1. interstitial F near the a-HfO₂/a-InGa₃Zn₂O₈ interface, in a-HfO₂, 0.1 Å from interface 1, bonded to 1 Hf + 1 Zn for q = +1 and 2 Hf + 1 Zn for q = -1: HSE06 (remark: one site in one model; this method missed its lab check) +1/0 CTL referenced to the VBM of amorphous InGa₃Zn₂O₈ 1.25 eV, E_C − E_t (+1/0, a-InGa₃Zn₂O₈) 1.61 eV, +1/0 CTL referenced to the VBM of amorphous HfO₂ 0.69 eV, E_C − E_t (+1/0, a-HfO₂) 4.87 eV, 0/-1 CTL referenced to the VBM of amorphous InGa₃Zn₂O₈ 1.27 eV, E_C − E_t (0/-1, a-InGa₃Zn₂O₈) 1.59 eV
2. near-interfacial V_O defect with one S atom added, a-Al₂O₃ on a-InGa₃Zn₂O₈, distance from interface 1 into the amorphous InGa₃Zn₂O₈: 0.3 Å: TASK (remark: one site in one model; a metastable level in HSE06; includes a wider rearrangement of the stack; the same calculation in HSE06 missed its lab check) +2/+1 CTL referenced to the VBM of amorphous InGa₃Zn₂O₈ 1.13 eV